DFT results

formula, space group, case, functional, remark, ω_max(Γ) [cm⁻¹]
Ga3InP2As2, #8, -, PBEsol, without LO-TO splitting, 354
BaGeAs2O8, #12, "biaxial ε_∥ = -0.5%, (001) plane", r²SCAN, without LO-TO splitting, 938
SnCdMgS3, #156, "biaxial ε_∥ = +1%, (11-20) plane", PBEsol, without LO-TO splitting, 287
ScYSe3, P21/m, on the lattice of ScBiSe3, r²SCAN, without LO-TO splitting, 291
Ga3Ir3TiHf2Mg3, #44, "+3.6% biaxial strain in (001), no Poisson relaxation", PBEsol, without LO-TO splitting, 329
ScAg2BO4, #82, -, r²SCAN, without LO-TO splitting, 861
Ga2GeTe, #122, "biaxial ε_∥ = +1%, (001) plane", PBEsol, without LO-TO splitting, 282
Ga2In2As3Sb, #156, external pressure of 2 GPa, GAM, without LO-TO splitting, 242